Computed values

| crystal | symmetry | system | functional | remark | result |
|---|---|---|---|---|---|
| Nb13 Ti3 | #38 | - | r²SCAN+SOC | - | density of states N(E) averaged over approximately E_F ± 0.4 eV 1.444 states/eV per atom |
| As1 Hg1 P1 | #156 | - | GGA-PBEsol | - | elastic stiffness constant C13 18.34 GPa; elastic stiffness constant C33 7.05 GPa; elastic stiffness constant C44 2.94 GPa; isotropic Poisson ratio (VRH) 0.280 |
| Rh1 V7 | #139 | (100) slab, slab thickness = 10.4 Å | rMS-RPBEl | - | density of states N(E) averaged over approximately E_F ± 0.2 eV 0.978 states/eV per atom |
| Cr1 V4 | #166 | - | GGA-PBEsol | - | elastic stiffness constant C33 272.3 GPa; elastic stiffness constant C44 74.42 GPa; isotropic Poisson ratio (VRH) 0.412; longitudinal wave speed c_L in a polycrystal 6.248 km s⁻¹; transverse acoustic velocity v_T in polycrystalline form 2.417 km s⁻¹; Debye temperature from elastic wave velocities 351.4 K |
| CaNi2Cu4 | I4/mmm | (101) surface, 11.3 Å film | HISS | - | electron work function 4.37 eV |
| Ba1 La1 Sr2 Zn1 | #63 | - | vdW-DF3-opt1 | - | calculated E_g 0.00 eV |
| Cu1 Ga1 Se3 Zn1 | #8 | (010) slab, slab thickness = 5.9 Å | r²SCAN+rVV10 | - | calculated E_g 1.27 eV |
| Co3 Cu1 S8 | #148 | tellurium replacing sulfur (Te_S) (next to 3 Co and 1 S), site fraction 1/16 | r²SCAN+SOC | doubtful: it includes the strain energy of another functional's geometry | substitution energy E_sub 0.89 eV |
| Ir8Ni3 | C2/m | - | GGA-PBEsol | - | cell volume per atom 13.2 Å³/atom |
| FePtCu2 | P4mm | (110) surface, 7.6 Å film | DFT-LDA | doubtful: it includes the strain energy of another functional's geometry | surface energy γ 2.57 J/m² |
| BaTiO3 | C2/m | (001) surface, 18.1 Å film | r²SCAN | - | surface energy γ 0.75 J/m² |
| Nb1 Si6 Ti5 | #71 | neutral niobium on the titanium site (Nb_Ti) (site 1 of 3), 24-atom cell, chemical potentials of the pure elements | HSE | doubtful: it includes the strain energy of another functional's geometry | defect formation enthalpy ΔH_f 0.30 eV |
| Bi8 La4 Zn3 | #42 | - | GGA-PBEsol | - | unit cell dimension a 9.190 Å; b-axis lattice constant 9.190 Å; c-axis lattice parameter 20.04 Å |
| MgCd6S3Te4 | R3m | neutral Cd vacancy (site 3 of 6), 42-atom cell | r²SCAN+D3(BJ) | doubtful: the moment doesn't fit the electron count, so bands are partly filled on this k-mesh | total magnetic moment per cell 0.750 μ_B; largest atomic spin magnetic moment 0.113 μ_B |
| Mg2 S5 Zn3 | #44 | (100) slab, slab thickness = 5.8 Å | HISS | - | IP 7.15 eV |
| TiVO3 | R-3 | - | M06-SX | - | calculated maximum gap around the Fermi energy 1.759 eV; calculated energy gap between occupied and unoccupied states 1.759 eV; largest atomic spin magnetic moment 2.490 μ_B |
| Pt1 Ru1 Ta2 | #139 | - | GGA-PBEsol | - | density of states N(E) averaged over approximately E_F ± 0.2 eV 0.673 states/eV per atom; mean Fermi velocity ⟨v_F⟩ 5.697 10⁵ m/s; G_Hill 94.98 GPa; E_Hill 255.2 GPa; elastic stiffness constant C11 327.3 GPa; elastic stiffness constant C12 263.8 GPa |
| BaZn5 | Cmcm | Ga substituting for Zn (site 2 of 3), 1 in 20 | HISS | - | density of states N(E) averaged over approximately E_F ± 0.4 eV 0.292 states/eV per atom |
| A15 Nb3Pt | - | - | BLYP | - | density of states N(E) averaged over approximately E_F ± 0.4 eV 1.196 states/eV per atom |
| Ru3Co4Ge2Si2 | P3m1 | Fe substituting for Ru (7-fold site), 1 in 9 | GGA-PBEsol | - | density of states N(E) averaged over approximately E_F ± 0.4 eV 1.004 states/eV per atom; electron spin polarization in an energy window around E_F -8.61 %; largest atomic spin magnetic moment 1.716 μ_B |
| MgYAu4Zn2 | R-3m | - | MACE-MPA-0 (machine-learned potential) | without LO-TO splitting | ω_max(Γ) 253 1/cm |
| Ca1 O2 Sr1 | #123 | nitrogen replacing oxygen (N_O) (next to 2 Ca and 4 Sr), site fraction 1/16 | GGA-PBEsol | - | calculated maximum gap around the Fermi energy 2.257 eV; calculated energy gap between occupied and unoccupied states 0.000 eV |
| NdSb2O4I | P4/mmm | - | GGA-PBEsol | - | unit cell dimension a 3.850 Å; c-axis lattice parameter 9.341 Å; volumetric mass density 6.940 g/cc; average nearest-neighbor distance ⟨d_NN⟩ 2.372 Å; avg. distance from Sb to its 4 NNs 2.177 Å |
| N2 S1 Sb1 Ti4 | #187 | (11-20) slab, slab thickness = 4.8 Å | GGA-PBEsol | - | surface energy γ 1.72 J/m² |